Calculated properties

formula; space group; functional; result; lab value
SrRh4Ga6; P-6m2; r2SCAN meta-GGA; "plasma energy 4.06 eV; root-mean-square Fermi velocity 4.68 ×10⁵ m/s; interconnect figure of merit ρλ 15.8 ×10⁻¹⁶ Ω m²; ω_p,min 3.18 eV; ω_p,max 5.40 eV; product of resistivity and electron mean free path along the most favourable axis 9.99 ×10⁻¹⁶ Ω m²"; -
Cl2NbS2; C2/m; r2SCAN+rVV10; "shear modulus G 18.7 GPa; Young's modulus E 46.6 GPa; Poisson ratio (ν) 0.25; mass density 3.50 g/cm³; K 23.6 GPa; universal anisotropy 4.7"; density = 3.45 g/cm³ (monoclinic, X-ray density)
CaPt2Zn5; Immm; r2SCAN meta-GGA; "ε′(633 nm) -13; imaginary part of the dielectric constant at a wavelength of 633 nm 17"; -
Ca-Mg-Cu compound Ca5MgCu2; Immm; r2SCAN meta-GGA; calculated E_g 0.0 eV; -